With HSE06, we obtain for Mn5Ir (P-62m) an average DOS within approximately ±0.4 eV of the Fermi level of 0.804 states/eV per atom.